DFT results

Ti2CN (P-1), P substituting for C (site 1 of 2), 1 in 6
functional: r2SCAN
lattice constant a: 3.070 Å
lattice constant b: 5.318 Å
lattice constant c: 8.114 Å
mean distance from the doped site to its 6 nearest neighbours: 2.308 Å
change in volume per atom: 4.380 %

Nb5Ru (P4/mmm), neutral Nb vacancy (site 1 of 3), 24-atom cell
functional: r2SCAN
density of states within about 0.4 eV of the Fermi level: 0.801 states/eV per atom

ISi2Te2 (#2)
functional: rVV10
mean electron mass: 0.58 electron masses

BaGePdSi2 (#107), neutral vacancy on the Pd sublattice, 45-atom host supercell, chemical potentials taken from the elemental phases
functional: HSE06
remark: doubtful: it includes the strain energy of another functional's geometry
defect formation energy: 3.16 eV

ordered Sn0.125Si0.875C (#5), neutral vacancy on the C sublattice (site 3 of 4), supercell of 48 atoms
functional: r2SCAN
remark: doubtful: the run may have ended in a false, metastable or unconverged electronic or spin state
net spin moment of the cell: 2 μB
largest spin moment on one atom: 0.150 μB

Nb3W2Mo2 (Fmmm)
functional: PET-MAD-S 1.6 (machine-learned potential)
volume: 16.8 Å³ per atom

Cu3O4Sn (#107)
functional: LDA
density of states within about 0.4 eV of the Fermi level: 0.560 states/eV per atom
largest spin moment on one atom: 0.000 μB

Y3PSb2 (I4/mmm), (100) surface, 6.3 Å film
functional: PBEsol
density of states within about 0.2 eV of the Fermi level: 0.519 states/eV per atom

C3N2Zr8 (#12), O substitutional on C (site 2 of 2), 1 in every 6 substituted
functional: MACE-MPA-0 (machine-learned potential)
substitution energy: -3.02 eV

SrPdAgAs2 (P4/nmm)
functional: vdW-DF
remark: doubtful: it includes the strain energy of another functional's geometry
energy of formation: -0.59 eV per atom

W2VReS8 (Pmm2), As substituting for S (site 4 of 4), 1 in 16
functional: r²SCAN+D3(BJ)
substitution energy: 1.97 eV

WCoGe (P-62m), (10-10) surface, 15.6 Å film
functional: HSE06
remark: doubtful: it includes the strain energy of another functional's geometry
surface energy: 2.08 J/m²

CdHg3MgS5 (#160)
functional: HSE06
calculated smallest direct gap: 1.095 eV

InScSe2 (#166), (11-20) surface plane, 5.8 Å thick layer
functional: PBEsol
electron affinity: 4.02 eV

Sr3Mg2As4 (C2/m)
functional: PET-OMat-S (machine-learned potential)
elastic Debye temperature: 275.7 K

Cu7Ga2Zn2 (#44), (010) surface plane, 5.4 Å thick layer
functional: MACE-MPA-0 (machine-learned potential)
surface energy: 1.07 J/m²

RbMg4P2As (P4/mmm), neutral Rb vacancy, 32-atom cell, from the pure elements
functional: TPSS
remark: doubtful: it includes the strain energy of another functional's geometry
defect formation energy: 2.93 eV

Cs2Sr2STe2 (C2/m)
functional: HSE06
calculated band gap: 3.20 eV

Ag4As3SbSe8 (#166)
functional: r2SCAN
remark: doubtful: the cell and its end members may not have kept one structure
energy of mixing from SbAgSe2 and AsAgSe2 in the R-3m structure: 8.890 meV/atom

Mn5Si3 (#193)
functional: PBEsol
lattice constant a: 6.661 Å
lattice constant c: 4.526 Å
experiment: a = 6.898, c = 4.802 Å (hexagonal D8_8)

SrZn11 (#141), Hg substitutional on Zn (site 1 of 3), 1 in every 22 substituted
functional: optB88-vdW
density of states within about 0.4 eV of the Fermi level: 0.193 states/eV per atom

Cl6NbRb (#166)
functional: PET-OMAD-S (machine-learned potential)
volume: 28.8 Å³ per atom

Al5As3GaP3 (#6), neutral P antisite on the As site (site 2 of 3), 24-atom host supercell, chemical potentials taken from the elemental phases
functional: r²SCAN+D3(BJ)
remark: doubtful: it includes the strain energy of another functional's geometry
defect formation energy: -0.23 eV

Cl3Ti (#15)
functional: LDA
density of states within about 0.4 eV of the Fermi level: 0.625 states/eV per atom
largest spin moment on one atom: 0.842 μB